DFT results

Rh2AuIn [P4/mmm], neutral Rh vacancy, 32-atom cell, from the pure elements
functional: mBEEF
remark: doubtful: it includes the strain energy of another functional's geometry
ΔE_f: 0.01 eV

Ni3Ti5 [Im-3m, No. 229]
functional: r²SCAN
a-axis length: 6.074 Å
crystal density: 6.158 g/cm3
average nearest-neighbor distance ⟨d_NN⟩: 2.630 Å
average distance from Ni to its 8 nearest neighbors: 2.630 Å

AuCuRb2Cl6 [I4/mmm, No. 139], (100) facet, t_film = 10.5 Å
functional: HSE06
average nearest-neighbor distance ⟨d_NN⟩: 2.502 Å
height difference between the highest and lowest nuclei in the film: 10.63 Å
shortest nearest-neighbor distance: 2.131 Å

CoBaF6 [R-3m, No. 166]
functional: BEEF-vdW
maximum spin magnetic moment on a single atom: 0.745 μ_B